Calculations on diffusion of interstitial Ar in Ni2Si [#62] (at the rate-limiting saddle point for three-dimensional migration, Ar adjacent to 4 Ni and 2 Si, host Si shifted off the lattice sites, while at equilibrium Ar replaces one Si and pushes it out) with r2SCAN meta-GGA yield a ħω of Ar (softer of two modes perpendicular to the path, fixed host) of 27 meV and a higher Ar vibrational frequency ħω normal to the jump path in a rigid host lattice of 30 meV.

Calculations on Ar migration by the interstitial mechanism in Ni2Al3 [P-3m1] (at the highest saddle for diffusion in three dimensions, Ar next to 4 Al and 3 Ni, host Ni/Al displaced off the lattice sites) with r2SCAN meta-GGA yield an Ar vibrational energy ħω (lowest of three modes, frozen host lattice) of 19 meV, a second-lowest of the three local vibrational mode energies of Ar (host atoms fixed) of 23 meV and an energy of the highest of the three local vibrational modes of Ar in a frozen host lattice of 26 meV.

With r2SCAN meta-GGA, we obtain for Ar_i in Ta [#229] (energetically preferred site, Ar with 6 neighboring Ta) an Ar vibrational energy ħω (lowest of three modes, frozen host lattice) of 27 meV, a second-lowest of the three local vibrational mode energies of Ar (host atoms fixed) of 27 meV and an energy of the highest of the three local vibrational modes of Ar in a frozen host lattice of 55 meV.